Simulation summary

Formula & Space group & Theory & ρ [g/cm3] & Decomposition energy (negative if stable) [meV atom⁻¹] & Atomization energy per atom [eV/atom] \\
\hline
Be4IBrF6 & Cm & DFT (r2SCAN) & 2.85 & 28 & 4.75 \\
K2P2S6 & Immm & DFT (r2SCAN) & 2.08 & -41 & 3.41 \\